When tetragonal Cs₂TlH₂ [P4/nmm] is calculated with DFT-r2SCAN, the volume is 32.1 Å3/atom.
We ran DFT-HSE06 on tetragonal ZnCN₂ (zinc carbodiimide) [I4̄2d] and found that its theoretical minimum direct band gap is 5.34 eV.
When triclinic CuHgSi₃As₅ [P1] is calculated with DFT-r2SCAN, the magnetization M is 0.00 Bohr magnetons per atom.
When LiBi (tetragonal, P4/mmm) is measured, the density is 7.43 g/cm³ (X-ray). When hexagonal LiBi [P6̄m2] is calculated with DFT-r2SCAN, the density ρ is 7.37 g/cc, the atomization energy per atom is 2.27 eV/atom and the DOS at the Fermi level is 0.328 per eV per atom.
When orthorhombic CsScHf₂O₆ [Imm2] is calculated with DFT-HSE06, the theoretical VBM–CBM gap is 6.23 eV.
We ran DFT-r2SCAN on cubic SrIn₃ [Pm3̄m] and found that its α_sol (flat surface) is 17 %, its plasmonic quality factor −ε1/ε2 at 532 nm is 2.07, its reflectivity at 532 nm is 82 %, its light transmittance τv of a layer of thickness 10 nm under daylight illumination is 26 % and its variation of reflectance R with polarisation at 532 nm is 0 points.
We ran DD-RSH-CAM on O vacancy in K2ZrO3 [Cmcm] and found that its defect acceptor ionization energy EA − EV from DD-RSH-CAM is 7.07 eV.
When orthorhombic CaI₂ (calcium diiodide) [Pbca] (temperature: 300) is calculated with Boltzmann equation in PET-MAD, on a structure that the potential relaxed and DFT didn't, the mean phonon thermal conductivity κph at 300 K from the Peierls-Boltzmann equation with a learned interatomic potential is 0.54 W m-1 K-1, the MLIP-BTE lattice thermal conductivity κL in the best-conducting direction at 300 K is 0.66 W m-1 K-1, the lattice thermal conductivity along the least conductive direction at 300 K (BTE, machine-learned potential) is 0.47 W m-1 K-1, the lattice thermal conductivity anisotropy ratio κ_max/κ_min at 300 K (BTE, machine-learned potential) is 1.41, the average lattice thermal conductivity without isotope scattering at 300 K from the Boltzmann transport equation with a machine-learned interatomic potential is 0.54 W m-1 K-1 and the average fractional linewidth Γ/ω at T = 300 K from the phonon BTE with an ML potential is 4.1 %.
We ran r2SCAN+rVV10 on MgIn2Se2S2 [R-3m] and found that its volume is 25.5 Å3/atom.
We ran DFT-r2SCAN on orthorhombic Li₄RhGe [Immm] and found that its volume is 13.7 Å3/atom.
We ran r2SCAN+rVV10 on tetragonal SrInN [P4/nmm] and found that its magnetization M is 0.00 Bohr magnetons per atom.
We ran DFT-PBEsol on orthorhombic ScZr₂Ge [Cmcm] and found that its magnetization M is 0.00 Bohr magnetons per atom.
When tetragonal Pd₂HgZn [I4/mmm] is calculated with DFT-PBE, the volume is 16.3 Å3/atom.
When tetragonal Li₂CaHfF₈ [I4̄] is calculated with DD-r2SCANH with spin-orbit coupling, the theoretical VBM–CBM gap is 13.04 eV.
We ran Boltzmann equation in r2SCAN on La2CrO6 [C2/c] and found that its Tr(κL)/3 at 300 K from DFT (r2SCAN) and the Boltzmann transport equation is 2.00 W m-1 K-1.
We ran r2SCAN+rVV10 on monoclinic NaAgAs₂Te₄ [C2/m] and found that its density ρ is 6.00 g/cc and its atomization energy per atom is 2.76 eV/atom.
We ran DFT-r2SCAN on cubic Lu₃SiC [Pm3̄m] and found that its density ρ is 9.45 g/cc, its decomposition energy ΔEd (compound minus competing phases) is 49 meV atom⁻¹, its atomization energy per atom is 5.66 eV/atom and its DOS at the Fermi level is 0.39 per eV per atom.
We ran DFT-r2SCAN on LiCaAl [Imma] and found that its formation energy from the elements is -0.19 eV/atom.
We ran DFT-r2SCAN on Zr3Mo2Al3B [Cmcm] (remark: the magnetic order is undecided) and found that its magnetization M is 0.07 Bohr magnetons per atom.
We ran DFT-r2SCAN on hexagonal Ni₃Pd₃Si₂P [P6̄2m] and found that its magnetization M is 0.00 Bohr magnetons per atom.
When orthorhombic ScZr [Pmma] is calculated with r2SCAN+rVV10, the largest principal plasma frequency is 3.67 eV and the plasma frequency anisotropy ωp,max/ωp,mid is 1.2.
We ran DFT-PBEsol on cubic Mg₃Co₄Si₄ [I4̄3m] and found that its formation energy from the elements is -0.42 eV/atom.
When HgIn3Sb3Te [R3m] is calculated with r2SCAN+rVV10, the volume is 34.8 Å3/atom.
We ran r2SCAN+U on rhombohedral Tl₂MnVI₆ [R3̄] and found that its volume is 37.0 Å3/atom.
We ran DFT-r2SCAN on monoclinic Al₃AsSeS₂ [Pm] and found that its magnetization M is 0.00 Bohr magnetons per atom.
When Li2TiS3 [C2/m] is calculated with r2SCAN+rVV10, the formation energy from the elements is -1.57 eV/atom.
When CsLiHf2S5 [Cm] is calculated with r2SCAN, of the electrons alone, at long wavelengths, the n_max − n_min is 0.539 and the RI is 2.191.
We ran DFT-HSE06 on MgMnSeS [Pmm2] and found that its theoretical minimum direct band gap is 3.57 eV.
When monoclinic SbOCl (antimony(III) oxychloride) [P2₁/c] is calculated with DD-r2SCANH with spin-orbit coupling, the DD-r2SCANH minimum direct gap minus fundamental gap is 0.00 eV.
We ran G0W0 with spin-orbit coupling on orthorhombic BaPb₂S₃ [Cmcm] and found that its theoretical VBM–CBM gap is 1.44 eV.
We ran DFT-r2SCAN on orthorhombic Ca₂ZnP₂ [Ibam] and found that its magnetization M is 0.00 Bohr magnetons per atom.
When B2 AuZn [Pm-3m] is calculated with DFT-r2SCAN, the width of the transparency window above the lowest plasmon is 0.00 eV, the photon-energy span of the hyperbolic band is 0.00 eV, the CIE 1976 a,b chroma is 2, the lightness L* is 85, the a* (CIE 1976 L*a*b*) is 1 and the CIE b* is 0.00.